DFT results

trigonal Hf3W3Al2C4 in P-3m1, trigonal was studied in PET-OMat-S (machine-learned potential), where its E_form equals -0.46 eV atom⁻¹.

cubic IrSi2 in Fm-3m, cubic was studied in r2SCAN (remark: without LO-TO splitting), where its top zone-centre optical mode equals 314 1/cm.

Au2ZnIn in P-6m2 (at 0.5 GPa) was studied in LDA, where its V/N equals 19.3 Å^3/atom.

Ti2P4Te in P-6m2 was studied in PET-MAD-S 1.6 (machine-learned potential), where its frequency of the lowest Γ-point optical mode (negative values denote imaginary frequencies) equals -212.5 1/cm.